At the HSE06 on r²SCAN geometries level, an In atom (bonded to 6 O; 3.43 Å from the defect) at an O vacancy (charge +2; the missing O was bonded to 1 In, 1 Ga and 2 Zn; nearest metals Zn at 2.1 Å, Zn at 2.2 Å, Ga at 2.2 Å, In at 2.3 Å and Ga at 2.9 Å) in amorphous InGaZnO4 quenched at 3 K/ps (remark: such values missed their lab check, which had only other elements; a learned potential made the glass) shows an indium-115 quadrupolar coupling C_Q of -160 MHz.
At the HSE06-D3(BJ)//r²SCAN+rVV10 with a CCSD(T) cluster correction level, the etch step (*O)Si(OH)3 + H2O(g) + NH3(g) → *OH + NH3(g) + Si(OH)4(g) (H2O breaking the last Si-O back bond, with NH3 as the proton's relay; once the site has reacted with 2 H2O) on α-cristobalite SiO2(101) surface with 4.9 single silanols/nm² (A_cell = 1.63 nm²) (remark: r2SCAN+rVV10 missed its lab check on barriers) shows a barrier height ΔE‡ above the adsorbed pre-reaction complex of 1.26 eV, a ΔE‡ measured from the separated reactants of 0.08 eV, a reverse activation barrier measured from an intermediate state of 0.88 eV and an overall energy barrier (largest increase from any state to a subsequent one, including desorption) of 1.92 eV.